## Au₆LiAg [Cmmm, No. 65]
HSE03+SOC results
volume: 16.9 A^3/atom

## Cu2CaSiSe4 [I-42m]
HSE06 results
volume: 23.5 A^3/atom

## rock-salt calcium selenide
WC results
volume: 25.3 A^3/atom

## Y₃AuZn₂ [P-3m1, No. 164]
PBEsol results
volume: 22.0 A^3/atom

## Lu₃As₂S [P-3m1, No. 164]
MACE-MPA-0 (machine-learned potential) results
volume: 21.9 A^3/atom

## PdAg [Fd-3m, No. 227]
r2SCAN results
volume: 15.9 A^3/atom

## LiVCoAl [F-43m]
HSE06 results
volume: 11.5 A^3/atom

## TiGe [P6₃/mmc, No. 194]
r2SCAN results
volume: 17.9 A^3/atom

## CrIr₅ [Cmmm, No. 65]
PBEsol results
volume: 13.6 A^3/atom

## Mo₈CrW [P-1, No. 2]
r2SCAN results
volume: 15.3 A^3/atom

## In₃Ga₄P₄As₃ [R3m, No. 160]
PET-OMat-S (machine-learned potential) results
volume: 24.5 A^3/atom

## BaCuAlSi₂ [I-4m2, No. 119]
SG4 results
volume: 19.1 A^3/atom

## BaZrP₂ [R-3m, No. 166]
LDA results
volume: 23.4 A^3/atom

## BeCu₂GeTe₃Se [P1, No. 1]
r2SCAN+D3(BJ) results
volume: 23.8 A^3/atom

## TcPd₂PtO₆ [Cmmm, No. 65]
vdW-DF2 results
volume: 12.6 A^3/atom

## HgMg3Se4 [Amm2]
TM results
volume: 26.7 A^3/atom